Calculated properties

Formula	Symmetry	Theory	Mean atomic volume [Å3/atom]
Al1 In2 Sb3	P3m1	PET-MAD-S 1.6 (machine-learned potential)	33.1
Ge3 Si1	P-4m2	TPSS	22.7